Simulation summary

Task: estimate the r²SCAN result for L12 AgAu3 (Pm-3m).
Answer: D_calc 16.64 g/cc, energy relative to competing phases -6 meV/atom, cohesive energy (E_coh) 3.34 eV atom⁻¹ and DOS at the Fermi level 0.27 per eV per atom

Q: What does r2SCAN+rVV10 give for GaPO4 (I-4)?
A: The D_calc is 3.18 g/cc, the energy relative to competing phases is 20 meV/atom and the cohesive energy (E_coh) is 5.32 eV atom⁻¹.
Experimentally, GaPO4 (P3121) has a density of 3.57 g/cm³.

Q: What does HSE give for Li2CuVSe2S2 (Pmm2)?
A: The calculated band gap E_g is 2.17 eV.

Q: What does r²SCAN give for GaBP2 (I-42d)?
A: The D_calc is 3.83 g/cc, the energy relative to competing phases is 132 meV/atom and the cohesive energy (E_coh) is 4.32 eV atom⁻¹.